formula & method & result \\
\hline
F/Ge$_{1}$Si$_{1}$/H (strain ε = −1%, hole density p$_{2D}$ = 15×10¹² cm⁻²) & VASP (PBE, rigid bands) & Stark shift of E$_{g}$ 73 meV \\
CH3|Si4|CH3 with 5.5×10¹² electrons per cm² & our DFT code (LDA, charged gate) & Stark shift of E$_{g}$ -33 meV; V$_{G}$ 1.75 V; capacitance-equivalent thickness (CET) 1.77 nm \\
H–Ge$_{1}$Si$_{2}$Ge$_{1}$–CH₃ slab with hole doping of 5×10¹² cm⁻² at −2% strain & VASP (PBE, rigid bands) & Stark shift of E$_{g}$ -81 meV; capacitance-equivalent thickness (CET) 1.87 nm \\
Cl|Si1Ge2Si1|NC at −2% strain with 10.5×10¹² holes per cm² & Quantum ESPRESSO (PBE, charged gate) & Stark shift of E$_{g}$ -16 meV; V$_{G}$ -1.28 V; capacitance-equivalent thickness (CET) 1.62 nm \\
Br|Si2|H at +1% strain with 16.5×10¹² holes per cm² & VASP (PBE, rigid bands) & Stark shift of E$_{g}$ 31 meV \\
H/Si$_{4}$/H at 1.5% tensile strain and an electron density of 1.6×10¹³ cm⁻² & VASP (PBE, rigid bands) & Stark shift of E$_{g}$ -29 meV; V$_{G}$ 2.03 V; capacitance-equivalent thickness (CET) 1.78 nm \\
Br|Si1Ge3Si1|Cl at +1.5% strain with 15×10¹² electrons per cm² & VASP (PBE, rigid bands) & Stark shift of E$_{g}$ -23 meV; V$_{G}$ 1.17 V; capacitance-equivalent thickness (CET) 1.62 nm \\
NC|Si2|CN at −3% strain with 20×10¹² holes per cm² & our DFT code (LDA, charged gate) & Stark shift of E$_{g}$ -1 meV; V$_{G}$ -5.59 V; capacitance-equivalent thickness (CET) 1.63 nm \\